r²SCAN run on Co7Ni2Cu (space group P3m1, no. 156), at 4 GPa finished: DOS within ~0.2 eV of EF = 0.652 states/eV per atom, degree of spin polarisation around EF = -60.87 %, largest single-site spin moment (m_max) = 1.844 Bohr magnetons
rev-vdW-DF2 run on Co6ZnGe (space group P4/mmm), spins ferromagnetic finished: DOS within ~0.2 eV of EF = 1.217 states/eV per atom, degree of spin polarisation around EF = -62.21 %, largest single-site spin moment (m_max) = 1.615 Bohr magnetons
GGA-PBEsol run on TiAg (space group P4/mmm, no. 123) finished: DOS within ~0.2 eV of EF = 1.199 states/eV per atom, Fermi-surface average of vF = 3.931 10⁵ m/s, arithmetic mean of the Voigt and Reuss shear moduli = 40.17 GPa, Young's modulus E in the Hill approximation = 109.1 GPa, single-crystal elastic constant C11 = 158.1 GPa, single-crystal elastic constant C12 = 113.4 GPa
vdW-DF-C09 run on NiPtSi2 (space group Pmc2_1, no. 26) finished: DOS within ~0.2 eV of EF = 0.237 states/eV per atom